Simulation summary

Crystal  Symmetry  Theory  Remark  Hole effective mass m_h* harmonically averaged over directions [mₑ]
Rb2CaSnO4 (rubidium calcium tin oxide)  P2/m, monoclinic  r2SCAN  doubtful  1.378
Rb2LaYTe4 (rubidium lanthanum yttrium telluride)  P2/m, monoclinic  TASK  -  0.525